First-principles data

SrY2Ag2 (space group P4/mbm) was studied in r2SCAN, where its avg. Bader vol. (Sr) equals 23.7 Å^3, its avg. Bader vol. (Y) equals 22.0 Å^3 and its avg. Bader vol. (Ag) equals 37.3 Å^3.